DFT results

## Pt3Ge (space group C2/m)
r2SCAN results
shear modulus: 51 GPa
Young's modulus: 143 GPa

## Cd1 K6 O4 (space group No. 186)
r2SCAN+rVV10 results
shear modulus: 18 GPa
Young's modulus: 47 GPa